| formula | space group | system | functional | remark | electron band mass [m₀] |
|---|---|---|---|---|---|
| SSeTeZn3 | Imm2 | -1.5% uniaxial strain along [010] | vdW-DF | - | 0.13 |
| BrClH4Hg2N2 | Pmm2 | - | r²SCAN | - | 0.50 |
| C2P4O4Se3 | C2/c | - | r2SCAN+D3(BJ) | doubtful | 1.03 |
| Cl4Xe | I4/m | at 4 GPa | rVV10 | - | 0.48 |
| Br2ISc | C2/m | +1.2% biaxial strain in the (001) plane | LDA | doubtful | 1.44 |
| Rb2AuBr7 | I4/mmm | - | r²SCAN | - | 0.36 |
| CdPb2Se4Zn | Pm | - | GGA-PBEsol | - | 0.47 |
| GeHfN2O | Cc | - | HSE | - | 0.58 |